trigonal CoZnTe₂ (space group P3̄m1) (-0.75% [112̄0] uniaxial strain) was studied in RPBE, where its near-Fermi-level density of states (DOS, window half-width ≈ 0.2 eV) equals 0.744 states/eV per atom, its Fermi-surface average of vF equals 4.005 10⁵ m/s, its strain-induced change in total energy equals 0.321 meV atom⁻¹ and its axial stress under uniaxial loading (tensile positive) equals -0.602 GPa.